At the GGA-PBE level, MoKCs₂F₆ [No. 225] shows a volume of 20.5 A^3/atom.